Ca5SnBr12 (C2/m, no. 12) was studied in r²SCAN+rVV10, where its average QTAIM charge of Ca equals 1.56 e, its average QTAIM charge of Sn equals 1.19 e and its average QTAIM charge of Br equals -0.75 e.